Simulation summary

We ran (RPA+rSE)@PBEsol//r²SCAN+rVV10 on the reaction O(surface) + 2 HF(g) → 2 F(surface) + H2O(g) on fluorinated m-ZrO2(001) (7.5 bridging F nm⁻²) after exchange of 0.9 O nm⁻² for 2 F apiece (1.07 nm² surface cell) (remark: not checked against measurements; a rebuilt layer, which a real surface needn't reach; rSE may overbind here) and found that its cumulative average reaction energy up to this coverage, starting from zero is -1.95 eV.

We ran HISS on a C dangling bond (backed by three C, a C on a Si site of the top layer) with added S near the interface of SiO2 on the polar faces of 4H-SiC (model 4) (interface 1 (SiO2 on the silicon face, (0001), of 4H-SiC), 1.1 Å into the 4H-SiC) (remark: one site in one model; shallow levels aren't counted; a lower structure may be missing; a nearby site is lower; a lower state of another sort isn't counted; its depth differs with its charge) and found that its q(E_F = E_VBM), 4H-SiC is 1 e and its stable charge state for E_F at the 4H-SiC conduction band minimum is -1 e.

We ran r²SCAN+rVV10 on the reaction Mn* + Cl* + HBr(g) → MnBr* + HCl(g) at a top Mn atom (originally bonded to 5 Cl) on MnCl2 surface with (10-14) orientation (1.58 nm² surface cell) (remark: not checked against measurements) and found that its reaction energy for uptake of the ligand is -0.11 eV.

When the reaction (CH3)2NNH2* → N(CH3)2* + NH2* on Ru(0001) precovered with 1.3 PhEt per nm² (1.59 nm² cell, PhEt: ethylbenzene) is calculated with optB88-vdW//rev-vdW-DF2 (remark: the same calculation in rev-vdW-DF2 missed its lab check on clean surfaces' barriers; the clean surface's cell may differ in width), the change in transition-state energy from the clean surface, with both energies relative to the gas is 0.36 eV.

We ran r²SCAN with semicore states on an O atom (bonded to 2 In and 2 Zn at 2.01 to 2.25 Å) in amorphous In-Zn oxide (In:Zn = 2:1) (defect-free, quenched sample 5) (remark: such values missed their lab check; a learned potential made the glass) and found that its NQCC C_Q for ¹⁷O is 1.32 MHz.

When perovskite PbTiO3 ((111) film at +2% biaxial strain, space group Cm) is calculated with LDA (remark: not checked against measurements), the theoretical E_g is 1.75 eV.

We ran rev-vdW-DF2 on the dissociation of adsorbed HF into adsorbed F and H on the Si-terminated (112) surface of tetragonal WSi2 precovered with 16.9 F per nm² (surface cell area 1.24 nm²) (remark: this method missed its lab check on clean surfaces' barriers; the layer has a lower arrangement that the search missed; the surface itself rearranges; may include a further rebuilding of the surface) and found that its transition-state energy referenced to the vapour-phase reactant is 0.66 eV and its change in transition-state energy from the clean surface, with both energies relative to the gas is 0.57 eV.

We ran LAK on r²SCAN geometries on an O atom (bonded to 1 In and 3 Zn; 3.69 Å from the defect) at an O vacancy with one H 2.9 Å away (charge -1; as H on metal; the missing O was bonded to 4 Zn; the metals nearest to the vacant site are Zn at 1.5 Å, Zn at 1.6 Å, Zn at 1.8 Å, Zn at 2.3 Å and Zn at 3.2 Å) in amorphous indium-zinc oxide (1:2 In:Zn) (remark: such values missed their lab check; a learned potential made the glass; it may ionize in a larger cell; metals trap two of the electrons, and in HSE06 such forms are almost never as stable as charge +1) and found that its NQCC C_Q for ¹⁷O is -1.39 MHz.

We ran r²SCAN on Sn migration by the vacancy mechanism in IrSi in Pnma (on Si's site, paired with a vacancy of Si, axes b < a < c) and found that its Bader atomic charge of tin in the transition-state configuration is 0.96 e, its m_Sn at the TS is 0 Bohr magnetons, its relaxation volume at the saddle point is 6.7 Å³, its shortest Sn–Ir separation in the transition-state geometry is 2.58 Å and its shortest Sn–Si separation in the transition-state geometry is 2.80 Å.

We ran vdW-DF2 on methanol adsorbed on clean Re(0001) (undissociated, 0.95 molecules/nm²) (remark: the same calculation in r2SCAN+rVV10 missed its lab check) and found that its energy of adsorption, negative when adsorption is favorable is -0.56 eV.

When the recoil ejection of P from the surface of pristine InP(110) (single trajectory, 6.967 eV given to the P 0.01 Å lower than the top atom of the slab (3 P-In bonds to the surface), directed 50° off the outward normal along a random unobstructed azimuth, 1.47 nm² lateral cell, 0 K) is calculated with r²SCAN molecular dynamics, the E_⊥(P) at t = 127.93 fs is 0.23 eV.

We ran RPBE//rev-vdW-DF2 on H loss from SiH4* to give SiH3* and H* on the Si-terminated (10-12) facet of TaSi2 already carrying 17.7 Ta adatoms per nm² (surface cell area 1.53 nm²) (remark: an adsorbed state may be short-lived; it may split as it lands; the layer has a lower arrangement that the search missed) and found that its reaction barrier measured from the adsorbed reactant is 0.13 eV.

We ran rev-vdW-DF2 on the reaction 4 Al(CH3CH(CH2)CH3)3(g) + ZrCpCl3(g) → ZrAl3(s) + AlCl3(g) + 8/3 CH3CH(CH3)CH3(g) + 28/3 CH3C(CH2)CH3(g) + 5/3 CH3CCH(g) + 5/2 H2(g) (remark: this method missed its lab check, putting depositions too far uphill) and found that its reaction energy without zero-point or thermal corrections is 7.25 eV, its reaction free energy at 200 °C with each gas at 1 bar is -2.65 eV, its reaction free energy at 300 °C with each gas at 1 bar is -4.47 eV and its reaction free energy at 400 °C with each gas at 1 bar is -6.29 eV.

We ran rev-vdW-DF2 on the band of the symmetric Si-H stretch of SiH3 bonded to Ge (one mode per cell) at the reacting site after the step SiH3CH3(g) → SiH3* + CH3* (at the two atoms of one dimer (bare Si and bare Ge)) on Si(001)-(2×1) surface terminated with hydrogen except at the reaction site (cell area 2.4 nm²) (remark: the product may have lower forms) and found that its average interatomic distance in the bonds that stretch is 1.497 Å.

When a 5-atom Fe cluster on bare RuAl(110) (lowest flat-lying form) is calculated with PBEsol (remark: its magnetic state differs between methods), the shortest Fe-Fe distance in the cluster is 2.29 Å, the minimum distance to surface Ru atoms is 2.32 Å, the q_B(cluster) is -0.11 e, the total Hirshfeld spin moment of the cluster is 8.4 Bohr magnetons and the adhesion energy of the cluster to the support, without cluster relaxation energy (positive = attractive) is 13.28 eV.

When a Ga atom (bonded to 4 O; 3.65 Å from the defect) at interstitial H (charge -1; as H on metal; nearest metals In at 1.9 Å, In at 2.0 Å, Ga at 3.0 Å, Ga at 3.2 Å and In at 3.4 Å) in amorphous indium gallium zinc oxide with an atomic ratio of In:Ga:Zn = 2:3:1 is calculated with r²SCAN (remark: not checked against measurements; a learned potential made the glass; the structure isn't a minimum in HSE06; usually not the lowest form at this charge; without the cell's charged background, about 0.2 eV higher per unit of positive charge; with the core hole its sign may differ), the ΔE_B(Ga 1s, initial state) with respect to the pristine-film Ga average is -0.48 eV and the defect-induced initial-state shift in the Ga 1s binding energy of the same atom is -0.28 eV.

We ran r²SCAN+rVV10 on HfO2 (polar orthorhombic, No. 29) doped with Al on 3.12% of cation sites and H on 1.56% of anion sites (stress-free, one SQS (Hf31AlO63H), homogeneous switching, polar layers become spacers and spacers become polar) (remark: another path to the same state is lower) and found that its saddle-point volume per cation site is 34.90 Å³ and its theoretical E_g (at the transition state) is 5.07 eV.

We ran LAK on r²SCAN geometries on an O atom (bonded to 2 In and 1 Zn at 1.88 to 2.08 Å) in amorphous indium gallium zinc oxide with an atomic ratio of In:Ga:Zn = 3:1:1 (defect-free quenched configuration #5) (remark: such values missed their lab check; a learned potential made the glass) and found that its NQCC C_Q for ¹⁷O is 4.95 MHz.

We ran r²SCAN ΔSCF on r²SCAN+rVV10 geometries on a surface Ti atom (bonded to 5 N, and to B of the adsorbate; 0.1 Å below the adsorbate-free surface's top heavy atom) beside the adsorbed product of the step BCl3 → BCl2* + Cl* on bare TiN(100) surface (coverage 0.86 × 10¹⁴ cm⁻²) (remark: its lab check passed, but had no case like this; its calibration, in a metal, may not carry over; the product may have lower forms) and found that its Ti 2p3/2 core-level binding energy (CLBE, Fermi-level reference, aligned to one measured peak) is 454.68 eV.

We ran HSE06 on r²SCAN geometries on an O atom (bonded to 4 Zn; 3.00 Å from the defect) at interstitial H (charge +1; as a hydroxyl; nearest metals Zn at 2.2 Å, Ga at 2.5 Å, Zn at 2.5 Å, Zn at 2.9 Å and Ga at 3.0 Å) in amorphous gallium-zinc oxide (1:2 Ga:Zn) (remark: such values missed their lab check; a learned potential made the glass) and found that its NQCC C_Q for ¹⁷O is -2.10 MHz.

When carbon on the oxygen site in β-Ga2O3 in C2/m, No. 12 (charge -1, spin 1/2, on the O site with 3 Ga at a mean 1.87 Å, about Cs symmetry, nucleus: C with 3 Ga at 1.87 to 1.90 Å, part of the defect and with the most spin) is calculated with r²SCAN on HSE06 geometries, the spin density integrated over the atom's Voronoi cell is 0.810 electrons.

We ran PBEsol ΔSCF on r²SCAN geometries on an O atom (bonded to 1 Hf at 2.05 Å and 2 W at 2.07 to 2.14 Å; 0.1 Å from the defect's centre; 1.4 Å outside the electrode's outer plane that the polarization points away from) at an O vacancy (1.4 Å outside the electrode's outer plane that the polarization points away from) in a stack of o-phase Hf0.5Zr0.5O2 with W(001) top and bottom electrodes and 6.0 added O per nm² (remark: atoms' shifts narrowly missed their lab check; one small model of the interface; the stack has a lower, rebuilt form; atoms move off their sites; the defect has rebonded away from its first site; the shift's zero is unsure by a few tenths of an eV) and found that its O 1s core-level shift vs. the average line 3–5.5 Å from the metal in pristine orthorhombic Hf0.5Zr0.5O2 is -0.10 eV, its initial-state part of the O 1s shift (relative to the mean line 3 to 5.5 Å from the metal in the orthorhombic Hf0.5Zr0.5O2 without the defect) is 0.60 eV and its final-state (screening) part of the O 1s shift (relative to the mean line 3 to 5.5 Å from the metal in the orthorhombic Hf0.5Zr0.5O2 without the defect) is -0.70 eV.

We ran LAK ΔSCF on r²SCAN geometries on an O atom (neighbours Ga at 1.93 Å (which has 5 O), Ga at 1.99 Å (5 O), In at 2.26 Å (6 O), In at 2.27 Å (6 O); 1.67 Å from the defect) at an O vacancy (charge +2; the missing O was bonded to 3 Ga; nearest metals Ga at 1.6 Å, Ga at 2.1 Å, Ga at 2.7 Å, Ga at 2.7 Å and In at 3.2 Å) in a-InGaZnO4 (cooling rate 3 K/ps) (remark: not checked against measurements; a learned potential made the glass; includes a lasting rearrangement of the glass; without the cell's charged background, about 0.2 eV higher per unit of positive charge) and found that its O 1s core-level shift (CLS) from the mean O binding energy in the pristine film is 0.01 eV.

When an α-In2Se3-type monolayer of In2Se2Te (Se-In-Te-In-Se from the bottom) (in a form with sixfold metals and the middle anion off-centre, on the polar form's lattice) is calculated with PBEsol (remark: not checked against measurements; rough, as the gap is nearly or fully closed; the gap closes away from the polar form, so it's sensitive to the k-mesh), the energy relative to the polar phase is -81.42 meV per 5-atom cell.